Computed values

DFT (PBEsol) predicts that CHf2Si in P63/mmc has an average DOS within approximately ±0.4 eV of the Fermi level of 0.339 states/eV per atom. r2SCAN+SOC predicts that FeN2 in Pnnm has an average DOS within approximately ±0.4 eV of the Fermi level of 0.729 states/eV per atom and a highest spin moment of any atom of 0.000 μ_B. r2SCAN+D3(BJ) predicts that S7SeTaW3 in Pm has an average DOS within approximately ±0.4 eV of the Fermi level of 0.247 states/eV per atom. DFT (PBEsol) predicts that the V_Ge^0 defect (next to 4 Si) in CGe3Si2 in I-4m2 (cell size N_atoms = 54) has an average DOS within approximately ±0.4 eV of the Fermi level of 0.142 states/eV per atom. hybrid DFT (HSE06) gives a neutral Sn vacancy in SnGe7 in Imm2 (32-atom cell) an average DOS within approximately ±0.4 eV of the Fermi level of 0.123 states/eV per atom. SOGGA gives Ba2SiGe3 in Imm2 an average DOS within approximately ±0.4 eV of the Fermi level of 0.488 states/eV per atom. BEEF-vdW predicts that the V_Nb^0 defect (site 3 of 3) in Mo4Nb3 in R3m (cell size N_atoms = 28) has an average DOS within approximately ±0.4 eV of the Fermi level of 0.745 states/eV per atom. hybrid DFT (HSE06) predicts that the N_O defect (site 1 of 2) in Nb4O5 in P42/nmc (on 1 of 20 sublattice sites) has an average DOS within approximately ±0.4 eV of the Fermi level of 0.203 states/eV per atom. r2SCAN+SOC gives vanadium at the Ta position in GeTaW in P31m (on 1 of 9 sublattice sites) an average DOS within approximately ±0.4 eV of the Fermi level of 0.398 states/eV per atom. hybrid DFT (HSE06) gives a neutral In vacancy (next to 1 Ga, 7 In and 5 Mg) in Mg6In8Ga in R-3 (30-atom cell) an average DOS within approximately ±0.4 eV of the Fermi level of 0.362 states/eV per atom. DFT (r2SCAN) predicts that the V_Mg^0 defect in LaMg2Ni9 in R-3m (cell size N_atoms = 36) has an average DOS within approximately ±0.4 eV of the Fermi level of 0.931 states/eV per atom, a spin polarisation in the vicinity of the Fermi level of -49.17 %, a total spin moment per cell of 10.18 μ_B and a highest spin moment of any atom of 0.496 μ_B. DFT (r2SCAN) predicts that Fe substituting for Cu in Pd2Cu in I4/mmm (1 in 9) has an average DOS within approximately ±0.4 eV of the Fermi level of 0.903 states/eV per atom, a spin polarisation in the vicinity of the Fermi level of -9.80 % and a highest spin moment of any atom of 3.615 μ_B. mBEEF gives Br2Cl4Cs2Os in I4/mmm an average DOS within approximately ±0.4 eV of the Fermi level of 0.390 states/eV per atom, a spin polarisation in the vicinity of the Fermi level of -97.92 % and a highest spin moment of any atom of 1.493 μ_B. optB88-vdW gives the Pb_Sn defect (site 3 of 3) in BiSe6Sn5 in C2/m (on 1 of 20 sublattice sites) (remark: doubtful: the cells may differ in a second way, such as a distortion that only some of them made, so their differences needn't come from the stated change) an average DOS within approximately ±0.4 eV of the Fermi level of 0.329 states/eV per atom. DFT (PBEsol) gives Ti5Mo in Cmmm an average DOS within approximately ±0.4 eV of the Fermi level of 1.438 states/eV per atom. DFT (PBEsol) predicts that the Y_Pu defect in Ir2Pu in Fd-3m (on 1 of 8 sublattice sites) has an average DOS within approximately ±0.4 eV of the Fermi level of 1.981 states/eV per atom, a spin polarisation in the vicinity of the Fermi level of 69.51 %, a total spin moment per cell of 33.47 μ_B and a highest spin moment of any atom of 4.749 μ_B. r2SCAN+SOC predicts that the V_Ag^0 defect (16-fold site) in Ag6Pd7 in R-3m (cell size N_atoms = 52) has an average DOS within approximately ±0.4 eV of the Fermi level of 0.580 states/eV per atom. DFT (r2SCAN) gives the C_i^0 defect in Ba8IrSr6 in R-3 (cell size N_atoms = 30) an average DOS within approximately ±0.4 eV of the Fermi level of 1.138 states/eV per atom. r2SCAN+D3(BJ) gives N5Nb4V in P-6m2 an average DOS within approximately ±0.4 eV of the Fermi level of 0.148 states/eV per atom. optB86b-vdW gives Cu5Pt2Zn in Pbam an average DOS within approximately ±0.4 eV of the Fermi level of 0.249 states/eV per atom. r2SCAN+SOC gives a neutral H interstitial in Pt3Cu2Al3 in P4mm (32-atom cell) an average DOS within approximately ±0.4 eV of the Fermi level of 0.344 states/eV per atom. hybrid DFT (HSE06) gives the Ga_C^0 defect in CGaTi2 in R-3m (cell size N_atoms = 28) an average DOS within approximately ±0.4 eV of the Fermi level of 0.296 states/eV per atom. hybrid DFT (HSE06) gives the Cd_In defect (next to 3 Ag and 9 In) in Ag3In4Sn in P3m1 (on 1 of 16 sublattice sites) (remark: doubtful) an average DOS within approximately ±0.4 eV of the Fermi level of 0.321 states/eV per atom. hybrid DFT (HSE06) predicts that S2Sc5 in C2/c has an average DOS within approximately ±0.4 eV of the Fermi level of 0.624 states/eV per atom. hybrid DFT (HSE06) gives CuRu5Pt2Zn2 in C2 an average DOS within approximately ±0.4 eV of the Fermi level of 0.682 states/eV per atom. DFT (PBEsol) gives the Sn_Ga defect in GaZnZr4 in I422 (on 1 of 4 sublattice sites) an average DOS within approximately ±0.4 eV of the Fermi level of 1.149 states/eV per atom. MS-PBEl predicts that the Hg_Ga defect in Cu2GaTi3 in P4/mmm (on 1 of 4 sublattice sites) has an average DOS within approximately ±0.4 eV of the Fermi level of 1.079 states/eV per atom. DFT (r2SCAN) gives Mn substituting for Ti in TiCu5 in F-43m (1 in 4) an average DOS within approximately ±0.4 eV of the Fermi level of 0.545 states/eV per atom, a spin polarisation in the vicinity of the Fermi level of -0.75 % and a highest spin moment of any atom of 4.165 μ_B. HSEsol gives the V_Cd^0 defect (site 4 of 4) in Cd6SSe5 in Cmmm (cell size N_atoms = 24) an average DOS within approximately ±0.4 eV of the Fermi level of 0.453 states/eV per atom. hybrid DFT (HSE06) gives the V_Cu^0 defect in CuRhZn6 in Pmm2 (cell size N_atoms = 32) an average DOS within approximately ±0.4 eV of the Fermi level of 0.252 states/eV per atom. r2SCAN+SOC predicts that Ti substituting for W (next to 7 Ta and 7 W) in Ta7W5 in Cmmm (1 in 10) has an average DOS within approximately ±0.4 eV of the Fermi level of 0.905 states/eV per atom. DFT (r2SCAN) gives Ta4SeS7 in R3m an average DOS within approximately ±0.4 eV of the Fermi level of 0.434 states/eV per atom.